First-principles data

wurtzite AlN (space group P63mc) by DFT (PBEsol) => density 3.253 g/cm³, mean distance to the nearest neighbour 1.891 Å, lattice constant a 3.114 Å, lattice constant c 4.984 Å, mean distance from the Al site to its 4 nearest neighbours 1.895 Å [lab value: density 3.255 g/cm³ (hexagonal, 298 K), a = 3.11, c = 4.979 Å (hexagonal)]
NaBaTiBiO6 (space group F-43m) by r2SCAN meta-GGA => density 6.424 g/cm³, mean distance to the nearest neighbour 2.154 Å, lattice constant a 8.095 Å, mean distance from the Ti site to its 6 nearest neighbours 1.961 Å
ThCu2Si2 (space group I4/mmm) by DFT (PBEsol) => density 8.534 g/cm³, mean distance to the nearest neighbour 2.531 Å, lattice constant a 4.082 Å, lattice constant c 9.701 Å, mean distance from the Cu site to its 4 nearest neighbours 2.385 Å [lab value: a = 4.104, c = 9.864 Å (ThCr2Si2 type, X-ray diffraction)]
Cu2O (space group Pn-3m), -1.5% biaxial strain in the (001) plane by DFT (PBEsol) => density 6.295 g/cm³, mean distance to the nearest neighbour 1.831 Å, shortest distance from Cu to its first shell of neighbours 1.831 Å, longest distance from Cu to its first shell of neighbours 1.831 Å, strain normal to the (001) plane 2.657 % [lab value: unstrained Cu2O (cubic, Pn-3m): density 6 g/cm³]
Zn7GeO8 (space group Cm) by rev-vdW-DF2 => density 6.338 g/cm³, mean distance to the nearest neighbour 2.006 Å, lattice constant a 4.212 Å, lattice constant b 4.136 Å, lattice constant c 19.91 Å, β of the conventional cell 95.88 °
TiV2Si2C5 (space group R3m) by DFT (PBE) => density 3.871 g/cm³, mean distance to the nearest neighbour 1.927 Å, lattice constant a 3.167 Å, lattice constant c 39.41 Å, mean distance from the V site to its 4 nearest neighbours 1.955 Å
SiC (space group P3m1) by DFT (PBEsol) => density 3.205 g/cm³, mean distance to the nearest neighbour 1.802 Å, lattice constant a 2.715 Å, lattice constant c 9.761 Å, mean distance from the C site to its 4 nearest neighbours 1.690 Å [lab value: SiC (phase not stated): density 3.2 g/cm³ (fiber)]
Sn3MgO4 (space group R3m) by rev-vdW-DF2 => density 5.287 g/cm³, mean distance to the nearest neighbour 2.195 Å, lattice constant a 3.680 Å, lattice constant c 71.40 Å, mean distance from the Mg site to its 2 nearest neighbours 2.090 Å
TiO2 (space group C2221) by DFT (PBEsol) => density 1.823 g/cm³, mean distance to the nearest neighbour 1.808 Å, lattice constant a 5.907 Å, lattice constant b 10.23 Å, lattice constant c 9.632 Å, mean distance from the Ti site to its 4 nearest neighbours 1.808 Å [lab value: TiO2 (rutile, P42/mnm): density 4.26 g/cm³ (white pigment)]
YIn2AlN4 (space group I-4m2) by r2SCAN meta-GGA => density 6.796 g/cm³, mean distance to the nearest neighbour 2.165 Å, lattice constant a 4.646 Å, lattice constant c 9.090 Å, mean distance from the In site to its 6 nearest neighbours 2.346 Å
GaTa (space group P63/mmc) by DFT (PBEsol) => density 9.679 g/cm³, mean distance to the nearest neighbour 2.548 Å, lattice constant a 4.415 Å, lattice constant c 5.095 Å, mean distance from the Ta site to its 4 nearest neighbours 2.548 Å
Al4NP2As (space group R3m) by DFT (PBE) => density 2.866 g/cm³, mean distance to the nearest neighbour 2.221 Å, lattice constant a 3.747 Å, lattice constant c 36.98 Å, mean distance from the Al site to its first shell of neighbours 2.298 Å
AuAg (space group Pm-3m) by DFT (PBE) => density 14.04 g/cm³, mean distance to the nearest neighbour 2.861 Å, lattice constant a 3.303 Å, shortest distance from Au to another atom 2.861 Å
ordered HgSe0.25Te0.5S0.25 (space group Aem2) by DFT (PBEsol) => density 7.894 g/cm³, mean distance to the nearest neighbour 2.648 Å, lattice constant a 8.875 Å, lattice constant b 8.851 Å, lattice constant c 12.52 Å
KBiTi2Se6 (space group P4/mmm) by DFT (PBE) => density 5.280 g/cm³, mean distance to the nearest neighbour 2.694 Å, lattice constant a 5.146 Å, lattice constant c 9.710 Å, mean distance from the Ti site to its 6 nearest neighbours 2.546 Å
cubic PbHfO3 by DFT (PBE) => density 9.961 g/cm³, mean distance to the nearest neighbour 2.256 Å, lattice constant a 4.166 Å, mean distance from the Hf site to its 6 nearest neighbours 2.083 Å
SnSe2O6 (space group Pa-3), uniaxial strain ε = +0.75% along [001] by r2SCAN meta-GGA => density 4.429 g/cm³, mean distance to the nearest neighbour 1.750 Å, shortest distance from O to its first shell of neighbours 1.712 Å, longest distance from O to its first shell of neighbours 1.713 Å, mean transverse strain -0.266 % [lab value: unstrained SnSe2O6 (α, cubic, Pa-3): density 4.534 g/cm³ (single crystal, calculated from X-ray cell)]
NbCrRu2N4 (space group P3m1) by DFT (PBEsol) => density 8.609 g/cm³, mean distance to the nearest neighbour 2.060 Å, lattice constant a 2.885 Å, lattice constant c 10.78 Å, mean distance from the Nb site to its 6 nearest neighbours 2.134 Å
CdAl2SnO6 (space group P-6m2) by r2SCAN meta-GGA => density 5.136 g/cm³, mean distance to the nearest neighbour 1.990 Å, lattice constant a 3.367 Å, lattice constant c 12.55 Å, mean distance from the Al site to its 6 nearest neighbours 2.136 Å
ScCoTe (space group P-43m) by DFT (PBEsol) => density 6.703 g/cm³, mean distance to the nearest neighbour 2.630 Å, lattice constant a 6.122 Å
Rb5PBr2 (space group P4/mmm) by PBE+D3(BJ) => density 2.582 g/cm³, mean distance to the nearest neighbour 3.360 Å, lattice constant a 6.030 Å, lattice constant c 10.93 Å, mean distance from the Br site to its 5 nearest neighbours 3.318 Å
cinnabar-type CdTe (space group P3121) by DFT (PBE) => density 6.240 g/cm³, mean distance to the nearest neighbour 2.883 Å, lattice constant a 4.600 Å, lattice constant c 10.46 Å, shortest distance from Cd to another atom 2.883 Å [lab value: CdTe (cubic, F-43m): density 5.87 g/cm³ (300 K)]
SnHf5N8 (space group F-43m) by DFT (PBE) => density 9.970 g/cm³, mean distance to the nearest neighbour 2.126 Å, lattice constant a 9.079 Å, mean distance from the Hf site to its first shell of neighbours 2.181 Å
HfNbN2 (space group P4/mmm) by DFT (PBEsol) => density 11.40 g/cm³, mean distance to the nearest neighbour 2.215 Å, lattice constant a 3.133 Å, lattice constant c 4.445 Å, mean distance from the Nb site to its 6 nearest neighbours 2.218 Å
Ba2OsAlO6 (space group Fm-3m) by r2SCAN meta-GGA (remark: not the ground state) => density 7.877 g/cm³, mean distance to the nearest neighbour 2.134 Å, lattice constant a 7.914 Å, mean distance from the Al site to its 6 nearest neighbours 1.964 Å
filled skutterudite LaFe4P12, +0.75% biaxial strain parallel to (001) by DFT (PBEsol) => density 5.193 g/cm³, mean distance to the nearest neighbour 2.272 Å, shortest distance from La to its first shell of neighbours 2.970 Å, longest distance from La to its first shell of neighbours 3.365 Å, strain normal to the (001) plane -0.336 % [lab value: unstrained LaFe4P12 (Im-3): density 5.08 g/cm³ (X-ray density, X-ray diffraction)]
AuIn8Sb (space group C222) by r2SCAN meta-GGA => density 7.792 g/cm³, mean distance to the nearest neighbour 2.869 Å, lattice constant a 6.761 Å, lattice constant b 11.88 Å, lattice constant c 6.564 Å, mean distance from the In site to its 6 nearest neighbours 3.099 Å
t-Se by r2SCAN+D3(BJ) => density 4.854 g/cm³, mean distance to the nearest neighbour 2.384 Å, lattice constant c 5.021 Å, shortest distance from Se to another atom 2.384 Å [lab value: density 4.79 g/cm³ (hexagonal (metallic)), a = 4.364, c = 4.959 Å (gray, hexagonal)]
ordered Mg0.25Zn0.75O (space group P-43m), uniaxial strain ε = +3% along [001] by DFT (PBE) => density 4.768 g/cm³, mean distance to the nearest neighbour 1.996 Å, shortest distance from Zn to its first shell of neighbours 2.010 Å, longest distance from Zn to its first shell of neighbours 2.010 Å, mean transverse strain -1.251 %
SrSi2 (space group P4132) by DFT (PBEsol) => density 3.490 g/cm³, mean distance to the nearest neighbour 2.662 Å, lattice constant a 6.493 Å, shortest distance from Sr to another atom 3.232 Å [lab value: density 3.35 g/cm³ (cubic), a = 6.54 Å (SrSi2 type)]
cubic HfO2 (space group Fm-3m) by DFT (PBE) => density 10.59 g/cm³, mean distance to the nearest neighbour 2.205 Å, lattice constant a 5.092 Å, shortest distance from Hf to another atom 2.205 Å [lab value: density 10.43 g/cm³ (cubic), a = 5.12 Å (fluorite)]
K2AgMnF6 (space group Fm-3m) by DFT (PBE) => density 3.634 g/cm³, mean distance to the nearest neighbour 2.224 Å, lattice constant a 8.658 Å, mean distance from the Mn site to its 6 nearest neighbours 1.963 Å